Calculated properties

r2SCAN ΔSCF on r2SCAN+rVV10 geometries gives a C atom (bonded to 2 H, C and S) of intact adsorbed EtSH on aminated m-HfO2(001) surface with bridging NH2 and bridging OH coverages of 3.8 and 3.8 nm⁻², respectively (areal coverage of 0.95 per square nanometer) (remark: not checked against measurements; the surface is metastable, as it has a lower form) a core-level C 1s binding-energy shift (relative to C bonded to 2 H, C and S in gaseous EtSH) of -0.87 eV, an initial-state part of the C 1s shift (relative to C bonded to 2 H, C and S in gaseous EtSH) of 0.46 eV and a final-state (screening) part of the C 1s shift (relative to C bonded to 2 H, C and S in gaseous EtSH) of -1.33 eV.
HSE06 ΔSCF on r2SCAN geometries predicts that P on C's site in 4H-SiC (P63mc) (4H polytype, charge +1, on the C site with 4 Si at 1.89 Å, atom: C with 4 Si at 1.86 to 1.90 Å, 3.2 Å from the defect) (remark: such values missed their lab check) has a C 1s binding energy shift with respect to the corresponding site in the pristine bulk of 0.46 eV and a C 1s core-level shift with respect to the site-averaged pristine bulk value of 0.43 eV.
PBEsol ΔSCF on r2SCAN+rVV10 geometries predicts that a C atom (bonded to 2 H, C and S) of intact adsorbed EtSH on pristine NiSi(010) in the Pnma setting with b as the smallest lattice parameter (areal coverage of 0.89 per square nanometer) (remark: not checked against measurements; the thin slab distorts; the surface is metastable, as it has a lower form; at best metastable, as a reacted form is lower) has a core-level C 1s binding-energy shift (relative to C bonded to 2 H, C and S in gaseous EtSH, after adding the adsorbate-free surface's work function) of -1.33 eV.
RPBE ΔSCF on r2SCAN+rVV10 geometries predicts that a C atom (bonded to H and 2 C, and to Ir of the surface; C-C 1.50 to 1.52 Å, C-surface Ir 2.10 Å; one of 2 alike) of intact adsorbed RuCp2 on clean Ir(111) (areal coverage of 0.98 per square nanometer) (remark: not checked against measurements; partly dissociated, with a bond stretched by over 18%; at best metastable, as a reacted form is lower) has a C 1s CLS (reference: C bonded to H, 2 C and Ru in RuCp2 gas, adsorbate-free surface WF added) of -1.02 eV.
r2SCAN ΔSCF on r2SCAN+rVV10 geometries predicts that a C atom (in C12H15HfO; bonded to 3 C and Hf; one of 2 alike) of the adsorbed product of the step O-Hf(MeCp)2(OMe)* + H2O + H2O → O-Hf(MeCp)2(OH)* + MeOH + H2O (earlier: Hf(MeCp)2Me(OMe) binds at O-H and loses Me as CH4) on α-cristobalite SiO2 (101) with silanol number α_OH = 4.9 nm⁻² (single silanols) (areal coverage of 0.61 per square nanometer) (remark: not checked against measurements; the product may have lower forms) has a core-level C 1s binding-energy shift (relative to C bonded to 3 C and Hf in gaseous Hf(MeCp)2Me(OMe)) of 0.53 eV, an initial-state part of the C 1s shift (relative to C bonded to 3 C and Hf in gaseous Hf(MeCp)2Me(OMe)) of 1.04 eV and a final-state (screening) part of the C 1s shift (relative to C bonded to 3 C and Hf in gaseous Hf(MeCp)2Me(OMe)) of -0.51 eV.
r2SCAN ΔSCF on r2SCAN+rVV10 geometries gives a C atom (in C4H12N, which has no bond to the surface; bonded to 2 H and 2 C; one of 2 alike) of reacted BuNH2 (turned into C4H12N (with H from the slab, with no bond to the surface)) on (111)-oriented TiN with O on every N site of the next growth layer and H attached to one of every three such O atoms (areal coverage of 1.08 per square nanometer) (remark: not checked against measurements; an idealized termination; other products may be lower; the hole is probably overscreened in this small cell; a charge-transfer final state, so the main line may lie higher) a core-level C 1s binding-energy shift (relative to C bonded to 2 H and 2 C in gaseous BuNH2, 1.52 and 1.52 Å from its heavy neighbours, after adding the adsorbate-free surface's work function) of -0.46 eV and a final-state (screening) part of the C 1s shift (relative to C bonded to 2 H and 2 C in gaseous BuNH2, 1.52 and 1.52 Å from its heavy neighbours, after adding the adsorbate-free surface's work function) of -1.39 eV.
RPBE ΔSCF on r2SCAN+rVV10 geometries gives a C atom (bonded to 2 F and C, and to O of the surface) of intact adsorbed hexafluorobutadiene on Ru(0001)-p(2×2)-O (θ = 1/4, hcp sites) (areal coverage of 0.99 per square nanometer) (remark: not checked against measurements; at best metastable, as a reacted form is lower; a bond of the surface opens) a C 1s CLS (reference: C bonded to 2 F and C in C4F6 gas, adsorbate-free surface WF added) of -0.95 eV.
PBEsol ΔSCF on r2SCAN+rVV10 geometries predicts that a C atom (bonded to 2 C and N) of intact adsorbed aniline on clean (10-10) surface of AlN (areal coverage of 1.08 per square nanometer) (remark: not checked against measurements; less sure, as electrons probably drifted into a level that the hole pulls down) has a ΔBE(C 1s) vs. C bonded to N and 2 C in C6H5NH2(g) of 0.13 eV.